Simulation summary

crystal  space group  case  functional  remark  result
CuAu-type In0.5Ga0.5As  -  Ag dopant on a Ga site, μ_tot(q = -1) = 1 μB, μ_tot(q = -2) = 0 μB  DFT (r2SCAN)  one charge would lose its carrier to a band; such barriers missed their lab check, and real ones can be far lower  Marcus capture barrier (electron capture at charge -1) 0.10 eV; Marcus capture barrier (hole capture at charge -2) 0.36 eV
zirconium trialuminide  I4/mmm, no. 139  (100) surface, D023 structure, 16.0 Å slab, relaxed in the 1×1 cell, cut between atomic planes 2.00 Å apart, with Zr and Al outermost on both sides, for the outermost Al atom  DFT (r2SCAN)  -  outward displacement from the bulk site 0.15 Å; lateral displacement from the bulk site 0.00 Å; Bader charge -0.11 e; shortest Al-Al distance 2.911 Å
initially bare 4H-SiC(11-20), after adsorbing 14.9 S per nm²  -  reaction S(g) → S(surface), 1.07 nm² cell  r²SCAN+rVV10  this method missed its lab check on metals; a rebuilt layer, which a real surface needn't reach  mean reaction energy (from zero up to this coverage) -3.83 eV
gaseous GeH2(OMe)2  -  name: dimethoxygermane  binary-encounter-Bethe (BEB) theory on G0W0 levels//ωB97X-D3(BJ)  this method missed its lab check  peak total electron-impact ionization cross section 13.5 Å²
saddle point for the gas-phase Hf(OH)3I + H2O → Hf(OH)4 + HI protonolysis reaction  -  S = 0 pathway  ωB97X-D3(BJ)  -  Hf-I distance (breaking bond) 3.46 Å; Hf-I Mayer bond order (breaking bond) 0.18; H-O distance (breaking bond) 1.52 Å; H-O Mayer bond order (breaking bond) 0.16; Hf-O distance (forming bond) 2.03 Å; Hf-O Mayer bond order (forming bond) 0.78
gas-phase reaction Hf(CH3O)3Cp + SiH3NHSiH3 → Hf(N(SiH3)2)(CH3O)3 + CpH  -  second reactant: a molecular model of an imide bridge; surface modeled: silicon nitride  transition-state theory with Eckart tunneling on PW6B95-D3(BJ)//ωB97X-D3(BJ)  not checked against measurements  log10 of the rate constant in cm³ molecule⁻¹ s⁻¹ (100 °C, high-pressure limit) -29.8; log10 of the rate constant in cm³ molecule⁻¹ s⁻¹ (200 °C, high-pressure limit) -27.0; log10 of the rate constant in cm³ molecule⁻¹ s⁻¹ (300 °C, high-pressure limit) -25.0; log10 of the rate constant in cm³ molecule⁻¹ s⁻¹ (400 °C, high-pressure limit) -23.6
reactant complex of the gas-phase reaction Al(CH3CH(CH3)O)(CH3)2 + SiCl(OSiH3)3 → Al(CH3CH(CH3)O)(CH3)Cl + Si(CH3)(OSiH3)3  -  singlet; second reactant: a molecular model of a chloride; surface modeled: silica  r²SCAN-D4//ωB97X-D3(BJ)  not checked against measurements  enthalpy at 298 K relative to the separated reactants -93.3 kJ/mol
added Ru atom in a-CaMgSi2O6  -  q = 0, cell-to-cell mean  HSE06 on r²SCAN geometries  not checked against measurements; a learned potential made the glass  barrier to migrate 10 Å from its lowest site 2.46 eV